Calculated properties

We ran G0W0@ωB97X-D3(BJ)//ωB97X-D3(BJ) on gaseous V(SiMe3)Cl3 (name: trichloro(trimethylsilyl)vanadium) (remark: not checked against measurements) and found that its binding energy of occupied level 19 (counted from the highest, with levels of like energy grouped) is 24.4 eV and its binding energy of occupied level 20 (counted from the highest, with levels of like energy grouped) is 24.9 eV.
When a Ga atom (neighbours O at 1.87, 1.88, 1.90 and 1.92 Å; nearest metal Ga at 2.94 Å; 2.16 Å from the defect) at an O vacancy (charge +2; the missing O was bonded to 3 Ga; nearest metals Ga at 1.9 Å, Ga at 2.2 Å, Ga at 2.3 Å, Ga at 3.0 Å and Ga at 3.5 Å) in amorphous Ga-Zn-O with Ga:Zn = 5:1 is calculated with r2SCAN (remark: such values missed their lab check; a learned potential made the glass), the quadrupole coupling C_Q of ⁷¹Ga is 30.9 MHz and the field-gradient asymmetry η is 0.12.